crystal & space group & method & remark & ΔE$_{mix}$ vs. Fm$\bar{3}$m K and Fm$\bar{3}$m Pb [meV per atom] \\
\hline
KPb$_3$ & No. 221 & MACE-MPA-0 (machine-learned potential) & doubtful: the cell and its end members may not have kept one structure & -54.46 \\